Computed values

At the r2SCAN + T-matrix and Boltzmann transport level, a F interstitial (F_i) in 4H-silicon carbide (4H host, orientation-averaged, 1×10²⁰ defects per cm³ in charge state -1, scattering by free electrons and holes omitted) (remark: this method missed its lab check on dopants that give free carriers; the defect's scattering is probably a little low) shows a κph at room temperature for a 20 nm phonon-boundary scattering length of 27.3 W/m-K, a κph at room temperature for a 100 nm phonon-boundary scattering length of 66.7 W/m-K and a κph at room temperature for a 1000 nm phonon-boundary scattering length of 149 W/m-K. At the HSE06 (partly with r2SCAN force constants) + T-matrix and Boltzmann transport level, a W substitutional on Ga (W_Ga) in indium gallium zinc oxide (ZnInGaO4) (space group #160) (ordered structure, charge state +3, phonon-carrier scattering neglected, defect concentration 1×10²⁰ cm⁻³, directionally averaged) (remark: the same calculation in r2SCAN missed its lab check on dopants that give free carriers; the defect's scattering is probably a little low; the real, disordered material conducts heat much less well) shows a LTC at room temperature with the defect modelled solely by changes in interatomic force constants of 20.0 W/m-K. At the HSE06 (partly with r2SCAN force constants) + T-matrix and Boltzmann transport level, an As substitutional on Al (As_Al) in α-aluminium oxide (isotropic average, with 1e20 neutral defects per cm³) (remark: the same calculation in r2SCAN missed its lab check) shows a κph at room temperature for a 20 nm phonon-boundary scattering length of 10.5 W/m-K, a κph at room temperature for a 100 nm phonon-boundary scattering length of 16.1 W/m-K and a κph at room temperature for a 1000 nm phonon-boundary scattering length of 23.2 W/m-K. According to PBEsol (partly with r2SCAN force constants) + T-matrix and Boltzmann transport, an O substitutional on N (O_N) in beta-silicon nitride (1 × 10²⁰ cm⁻³ defects of charge +1 at the N(2c) site on the C3 axis, excluding scattering by free carriers) (remark: the same calculation in r2SCAN missed its lab check on dopants that give free carriers; the defect's scattering is probably a little low; this method makes the pure crystal's conductivity far too high) has a κ_lat perpendicular to c at room temperature of 104 W/m-K and a lattice contribution to the thermal conductivity in the c direction at room temperature of 241 W/m-K. According to r2SCAN + T-matrix and Boltzmann transport, a Fe substitutional on Al (Fe_Al) in 2H-aluminum nitride (1 × 10^20 defects per cm^3, each with charge +1 and 4 unpaired electrons, no scattering by free carriers, mean over crystal directions) (remark: this method missed its lab check on dopants that give free carriers; the defect's scattering is probably a little low; leaves out scattering by the defect's spin or reorientation; sensitive to a small gap between the defect's levels) has a LTC at room temperature with the defect modelled solely by changes in interatomic force constants of 190 W/m-K. At the PBEsol (partly with r2SCAN force constants) + T-matrix and Boltzmann transport level, a Br substitutional on Ge (Br_Ge) in zinc-blende Ge0.5Si0.5 (ordered model, q = +1, without phonon-carrier scattering) (remark: the same calculation in r2SCAN missed its lab check on dopants that give free carriers; rough, as its electronic state depends on the k-points; the real, disordered material conducts heat much less well) shows a κph (T = 300 K, n_def = 1 × 10¹⁷ cm⁻³) of 107 W/m-K, a κ_lat(300 K) at a defect concentration of 1×10¹⁸ cm⁻³ of 98.4 W/m-K, a κL at room temperature with 1 × 10¹⁹ defects/cm³ of 70.7 W/m-K, a phonon thermal conductivity at room temperature and a defect density of 1 × 10²⁰ cm⁻³ of 33.2 W/m-K and a phonon heat conductivity for 1 × 10²¹ defects per cubic centimeter at room temperature of 11.7 W/m-K. At the PBEsol (partly with r2SCAN force constants) + T-matrix and Boltzmann transport level, Mo on Ga's site in zinc-blende GaAs (space group F-43m) (charge +1, 2 unpaired electrons, no free-carrier scattering, 1e20 defects/cm³) (remark: the same calculation in r2SCAN missed its lab check on dopants that give free carriers; the defect's scattering is probably a little low; leaves out scattering by the defect's spin or reorientation; from a small supercell, whose images affect the defect strongly) shows a LTC at room temperature with the defect modelled solely by changes in interatomic force constants of 26.4 W/m-K. At the PBEsol (partly with r2SCAN force constants) + T-matrix and Boltzmann transport level, a substitutional Cd atom (Cd_C) in carbon (C) (space group #227) (charge state -2, free-carrier scattering neglected, defect concentration 1 × 10²⁰ cm⁻³) (remark: the same calculation in r2SCAN missed its lab check on dopants that give free carriers; from a small supercell, whose images affect the defect strongly) shows a lattice thermal conductivity at room temperature with defect scattering from the mass difference only of 536 W/m-K and a LTC at room temperature with the defect modelled solely by changes in interatomic force constants of 826 W/m-K.